PBEsol on r2SCAN+rVV10 geometries gives a polar o-phase (Pca21) Hf0.5Zr0.5O2 (101) film with 6 layers of metal ions and vacuum on both sides (polar axis c, Hf and Zr in alternate planes, with 3 H2O taken up on each face and 1 × (H⁺ taken off on the positive face and H⁺ added on the negative face) per 37 Å² cell) (remark: not checked against measurements) a surface energy per unit area (mean of both faces, relative to the crystal and free H2O at 0 K) of -0.2 J/m², an excess energy over the bulk monoclinic (P21/c) polymorph and free H2O molecules at 0 K of -11.9 meV per cation, an energy of the parent bulk crystal relative to the bulk monoclinic (P21/c) phase of 55.2 meV per cation and a H2O uptake energy per cell with respect to the clean slab (negative values favor uptake) of -9.060 eV. transition-state theory on optB88-vdW//r2SCAN+rVV10 gives the reaction [C6H17NSi2]H* + Hf(NMe2)4 → [C6H17NSi2]Hf(NMe2)3* + HNMe2 (Hf(NMe2)4 = tetrakis(dimethylamido)hafnium) at a full inhibitor layer of hexamethyldisilazane (bound by SiMe3(NHSiMe3) → Si2C6H18N* + ½ H2; 2.0 per nm²) on bare (110) face of tungsten (1.48 nm² cell, gas at 10 Pa) (remark: not checked against measurements; with estimated vibrations) a log10 of the net rate per site in s⁻¹ at 150 °C, ignoring competing reactions of -5.0, a log10 of the net rate per site in s⁻¹ at 250 °C, ignoring competing reactions of -5.4 and a log10 of the net rate per site in s⁻¹ at 350 °C, ignoring competing reactions of -5.6. PBEsol ΔSCF on r2SCAN+rVV10 geometries predicts that a Cl atom (bonded to Hf of the surface) of the adsorbed product of the step HfCl3* → HfCl2* + Cl* (earlier: HfCl4 dissociates at its bond to Cl) on clean monoclinic HfO2(-111) surface (coverage 0.76 per nm²) (remark: not checked against measurements; the product may have lower forms) has a Cl 2p3/2 binding energy shift relative to Cl bonded to Hf in gas-phase HfCl4 of -3.31 eV. r2SCAN-D4//ωB97X-D3(BJ) gives the appearance of I⁺ from gaseous SiI2 under electron impact (co-products: SiI + 2 e⁻) (remark: not checked against measurements) a thermochemical threshold Eth(0 K) of 13.23 eV. HSE06 on r2SCAN geometries predicts that an In atom (bonded to 5 O at 2.08 to 2.20 Å) in amorphous In-Ga-Zn oxide (In:Ga:Zn = 4:2:3) (defect-free, quenched sample 1) (remark: such values missed their lab check, which had only other elements; a learned potential made the glass) has a ¹¹⁵In nuclear quadrupole coupling constant (C_Q) of 121 MHz. LAK on r2SCAN geometries gives an O atom (bonded to 3 Ga; 2.89 Å from the defect) at an O vacancy holding one H (charge -1; as H on metal; the missing O was bonded to 3 Ga; nearest metals Ga at 1.5 Å, Ga at 1.7 Å, Ga at 1.9 Å, Ga at 3.3 Å and Ga at 3.5 Å) in amorphous Ga-Zn oxide (Ga:Zn = 5:1) (remark: such values missed their lab check; a learned potential made the glass; metals trap two of the electrons, and in HSE06 such forms are almost never as stable as charge +1) a ¹⁷O NMR quadrupolar coupling parameter C_Q of 4.53 MHz. transition-state theory with Eckart tunneling on ωB97M-V//ωB97X-D3(BJ) gives the gas-phase addition OsO4 + HCHO → OsO2(HCOO)(OH) (remark: not checked against measurements; may be far slower at low pressure) a log10 rate constant (cm3 molecule-1 s-1, 100 °C, high-P limit) of -28.0, a log10 rate constant (cm3 molecule-1 s-1, 200 °C, high-P limit) of -24.9, a log10 rate constant (cm3 molecule-1 s-1, 300 °C, high-P limit) of -22.8 and a log10 rate constant (cm3 molecule-1 s-1, 400 °C, high-P limit) of -21.3. ωB97M-V//ωB97X-D3(BJ) predicts that the TeF⁺ + F dissociation pathway of isolated TeF2⁺ (remark: not checked against measurements) has a dissociation energy at 0 K of 3.56 eV. r²SCAN gives wurtzite GaN with La on 8.33% of the cation sites (stress-free, one quasi-random Ga44La4N48 cell) (remark: not checked against measurements) a lattice parameter a of 3.256 Å and a lattice constant c of 5.261 Å. r²SCAN predicts that Si diffusing by the vacancy mechanism in Ti2AlC (#194) (on Al's site, paired with a vacancy of Al) has a Bader atomic charge of silicon in the transition-state configuration of -1.50 e, a Si magnetic moment at the saddle point of 0.0 μ_B, a relaxation volume at the saddle point of -2.4 Å^3, a minimum Si-Ti distance at the transition state of 2.82 Å and a minimum Si-Al distance at the transition state of 3.03 Å. HSE06-D3(BJ)//r2SCAN+rVV10 predicts that the reaction [C3H4F3S]* + MoCl5 → Cl* + [C3H4F3S]MoCl4 at a full inhibitor layer of CF3C2H4SH (bound by CF3C2H4SH + NH2* → C3H4SF3* + NH3; 3.4 per nm²) on a-Si3N4 with an areal density of 4.3 per nm² for NH2 and 4.3 per nm² for NH (1.16 nm² cell) (remark: not checked against measurements; its edge-sharing tetrahedra may be unusually reactive; one patch of a glass that a learned potential made; the separated products may be too high; the slab has a lower form) has a ΔE, separated reactants → separated products of -0.37 eV. harmonic transition-state theory on RPBE//rev-vdW-DF2 predicts that the dissociation of adsorbed CH3CHCHC into adsorbed CH2CHCHC and H on the Al/Ir-terminated IrAl(110) surface has a log10 k_fwd (s⁻¹) at 200 °C of 9.6, a log10 k_fwd (s⁻¹) at 300 °C of 10.3, a log10 k_fwd (s⁻¹) at 400 °C of 10.8 and a log10 of the reverse rate constant in s⁻¹ at 300 °C, per site at unit coverages of 6.9.